Simulation summary

Formula	System	Theory	Remark	Shortest Mo-Mo bond distance [Å]	Largest bond length d(Mo–Mo) [Å]	Shortest surface–adsorbate Mo–C distance [Å]	Mo-C bond length to adsorbate (max) [Å]
bare Mo(110)	surface Mo atom (bonded to 10 Mo, and to 2 C of the adsorbate; 0.2 Å above the adsorbate-free surface's top heavy atom; one of 2 alike) beside intact adsorbed MgCp2, coverage 0.89 per nm²	r2SCAN+rVV10	partly dissociated, with a bond stretched by over 18%	2.67	3.22	2.31	2.53